Computed values

- gaseous As(NEt2)2(OH), name: bis(diethylamino)(hydroxy)arsine: G0W0@ωB97X-D3(BJ)//ωB97X-D3(BJ) (remark: not checked against measurements) binding energy of occupied level 21 (counted from the highest, with levels of like energy grouped) 20.2 eV, binding energy of occupied level 22 (counted from the highest, with levels of like energy grouped) 20.8 eV, binding energy of occupied level 23 (counted from the highest, with levels of like energy grouped) 23.1 eV, binding energy of occupied level 24 (counted from the highest, with levels of like energy grouped) 24.3 eV, binding energy of occupied level 25 (counted from the highest, with levels of like energy grouped) 27.6 eV, binding energy of occupied level 26 (counted from the highest, with levels of like energy grouped) 30.4 eV